Q: What does GGA-PBEsol give for ordered YScIn0.5Ga0.5N3 (C2)?
A: The average distance from In to its 6 nearest neighbors is 2.368 Å and the average distance from Ga to its 6 nearest neighbors is 2.280 Å.

Q: What does GGA-PBEsol give for In2AlSc3N6 (Cm)?
A: The average distance from In to its 6 nearest neighbors is 2.269 Å and the average distance from Al to its 6 nearest neighbors is 2.160 Å.

Q: What does GGA-PBE give for InAlSc4N6 (C2/m)?
A: The average distance from In to its 6 nearest neighbors is 2.288 Å and the average distance from Al to its 6 nearest neighbors is 2.164 Å.

Q: What does GGA-PBEsol give for TaIn2SbO8 (Cm)?
A: The average distance from In to its 6 nearest neighbors is 2.288 Å.

Q: What does r2SCAN meta-GGA give for ordered CuIn0.5Ga0.5W2O8 (C2)?
A: The average distance from In to its 6 nearest neighbors is 2.138 Å and the average distance from Ga to its 6 nearest neighbors is 2.014 Å.

Task: estimate the GGA-PBE result for ordered Sc0.75Al0.125In0.125N (P2/m).
Answer: average distance from In to its 6 nearest neighbors 2.286 Å and average distance from Al to its 6 nearest neighbors 2.169 Å

Q: What does GGA-PBEsol give for ordered Al0.2In0.2Sc0.6N (Imm2)?
A: The average distance from In to its 6 nearest neighbors is 2.260 Å.

Q: What does GGA-PBEsol give for In2Sc4YN7 (Cm)?
A: The average distance from In to its 6 nearest neighbors is 2.330 Å.

Q: What does GGA-PBEsol give for Sc2In4O9 (Cm)?
A: The average distance from In to its 6 nearest neighbors is 2.199 Å and the average distance from Sc to its 6 nearest neighbors is 2.186 Å.

Task: estimate the GGA-PBEsol result for GaIn2Sc3N6 (P2/m).
Answer: average distance from In to its 6 nearest neighbors 2.273 Å and average distance from Ga to its 6 nearest neighbors 2.220 Å

Q: What does GGA-PBEsol give for Sc2AlInN4 (Cm)?
A: The average distance from In to its 6 nearest neighbors is 2.289 Å and the average distance from Al to its 6 nearest neighbors is 2.126 Å.

Task: estimate the GGA-PBE result for ordered Sc0.6In0.2Ga0.2N (Cm).
Answer: average distance from In to its 6 nearest neighbors 2.307 Å and average distance from Ga to its 6 nearest neighbors 2.225 Å

Q: What does GGA-PBEsol give for ordered CuAl0.5In0.5SnO4 (C2/m)?
A: The average distance from In to its 6 nearest neighbors is 2.180 Å and the average distance from Al to its 6 nearest neighbors is 1.962 Å.

Task: estimate the GGA-PBE result for YAl2InN4 (Cmmm).
Answer: average distance from In to its 6 nearest neighbors 2.241 Å